DFT results

MgCd$_3$Zn$_2$Se$_6$ (Cm, monoclinic), S-on-Se substitution (site 4 of 6), on 1 of 18 sublattice sites; r²SCAN; a-axis length: 15.57 angstrom; b: 4.183 angstrom; length of lattice vector c: 10.01 angstrom; mean dopant–neighbour distance over the 4 closest atoms: 2.509 angstrom; per-atom volume change ΔV/V$_0$: -0.722 %
YZrZn2 (Fm-3m); PBEsol; near-Fermi-level density of states (DOS, window half-width ≈ 0.2 eV): 1.091 states/eV per atom; average electron speed at the Fermi level: 2.355 10⁵ m/s; Voigt–Reuss–Hill shear modulus: 33.96 GPa; Hill-averaged Young's modulus: 90.17 GPa; C$_{11}$: 111.5 GPa; C$_{12}$: 75.08 GPa
YNiGe (Pnma, orthorhombic), La-on-Y substitution, on 1 of 8 sublattice sites; r²SCAN+rVV10; near-Fermi-level density of states (DOS, window half-width ≈ 0.4 eV): 0.559 states/eV per atom
NiPS(110) slab (Pca2$_1$, orthorhombic), 7.7 Å thin film; optB86b-vdW; near-Fermi-level density of states (DOS, window half-width ≈ 0.2 eV): 0.440 states/eV per atom
AgNi4Sn (F-43m); r²SCAN; near-Fermi-level density of states (DOS, window half-width ≈ 0.4 eV): 1.035 states/eV per atom
ordered NiSi$_{0.125}$Ge$_{0.875}$ (R3, rhombohedral); OFR2 (remark: doubtful: it includes the strain energy of another functional's geometry); enthalpy of formation: -0.15 eV/atom
Fe$_4$Pd$_4$Ni(100) slab (I4/mmm, tetragonal), 8.0 Å thin film; HSE06; computed E$_g$: 0.00 eV
TiMoAlN (P6$_3$mc, hexagonal), W-on-Mo substitution, on 1 of 8 sublattice sites; mBEEF (remark: doubtful: it includes the strain energy of another functional's geometry); substitution energy: 0.46 eV
Nb4AuZnC2 (P-6m2), neutral Zn vacancy, 32-atom cell, from the pure elements; PET-OMAD-S (machine-learned potential); ΔE$_f$: 2.00 eV
ScGaAlP$_3$ (C222, orthorhombic); PET-OMAD-S (machine-learned potential); isotropic aggregate V$_S$: 2.606 km s⁻¹; Debye temperature from elastic wave velocities: 312.2 K
Pd4AuSn (C2/m), (110) surface, 7.1 Å film; r²SCAN+D3(BJ)+SOC; surface energy: 1.94 J m⁻²
C1b MnRhSb(110) slab, 6.4 Å thin film; r²SCAN (remark: doubtful); spin polarisation in the vicinity of the Fermi level: 10.72 %